At the DFT-r2SCAN level, substitutional O on the As site in zinc-blende GaAs (net charge +1 e) shows an O off-site displacement Δr of 0.49 Å.